Computed values

crystal, system, theory, remark, principal ⁵³Cr hyperfine value (smallest in size) [MHz], principal ⁵³Cr hyperfine value (middle in size) [MHz], principal ⁵³Cr hyperfine value (largest in size) [MHz], core-polarization part of the isotropic ⁵³Cr hyperfine coupling [MHz]
beta-silicon carbide, "Cr substituting for Si (Cr_Si), 3C polytype, charge +1, spin 1/2, about D2d symmetry, nucleus: Cr with 4 C at 1.89 to 1.90 Å, part of the defect and with the most spin", HSE06, "transition-metal guests' couplings missed their lab check; the orbital term is left out, and may be large", -7.22, -7.22, 63.4, 70.2